Crystal  Symmetry  Theory  Energy relative to the composition-weighted average of NaCaP and NaCaAs in their F-43m forms [meV atom⁻¹]
Na2Ca2AsP  P-4m2  PET-OMAD-S (machine-learned potential)  1.493